Ru$_{4}$PdNi$_{3}$Si$_{4}$ in Pm, #6, ε_[010] = +0.5%, uniaxial / PBEsol / average volume per atom 12.3 A^3/atom
RhCuAl$_{2}$ in P4mm, #99, (001)-plane biaxial strain: -2% / PET-MAD-S 1.6 (machine-learned potential) / strain-induced change in total energy 7.001 meV per atom / mean biaxial stress (tension positive) -4.115 GPa
CoNi$_{3}$ in R$\bar{3}$m, #166 / PET-OMat-S (machine-learned potential) / C$_{44}$ 82.05 GPa / ν$_{VRH}$ 0.289 / polycrystalline longitudinal elastic wave velocity v$_{l}$ 6.009 km/s / transverse sound velocity v$_{t}$ of the polycrystalline aggregate 3.275 km/s / Debye temperature from elastic constants 492.4 K
HfMoN$_{2}$ in P$\bar{3}$m1, #164 / MACE-MPA-0 (machine-learned potential) / G$_{Hill}$ 115.9 GPa / Hill-averaged Young's modulus 302.8 GPa / C$_{11}$ 364.2 GPa / C$_{12}$ 153.7 GPa / C$_{13}$ 211.0 GPa / C$_{33}$ 525.9 GPa
RuGa2 in Fddd / PBEsol / bulk elastic modulus 181 GPa
Li$_{5}$HfP$_{3}$ in C2/c, #15 / HSEsol / calculated direct gap E$_{g}$,dir 1.710 eV
MgHgS2 in R3m, +1.5% biaxial strain in the (0001) plane / vdW-DF-cx / calculated VBM–CBM gap 0.79 eV
GeSc$_{2}$S$_{2}$Te$_{2}$ in I$\bar{4}$m2, #119 / MACE-MPA-0 (machine-learned potential) / formation energy -0.94 eV atom⁻¹
Mn$_{3}$HgSeSTe$_{2}$ in P3m1, #156 / MACE-MPA-0 (machine-learned potential) / average volume per atom 29.8 A^3/atom
ZrPbSi2O8 in Pmmm / PBE / calculated VBM–CBM gap 0.23 eV
ordered TaAs$_{0.5}$P$_{0.5}$ in Imm2, #44 / r2SCAN / average volume per atom 16.5 A^3/atom
PdNi in Pm$\bar{3}$m, #221 / PBE / average volume per atom 13.3 A^3/atom